Computed values

We ran r2SCAN+SOC on Au substituting for Mo in beta-MoGe2 (space group I4/mmm) (1 in 16) (remark: doubtful: it includes the strain energy of another functional's geometry) and found that its energy of substitution is 2.7 eV.
We ran r2SCAN meta-GGA on zinc on the gallium site (Zn_Ga) (9-fold site) in Ga5Mn (space group No. 140) (substitution level 1/20) and found that its energy of substitution is 0.2 eV.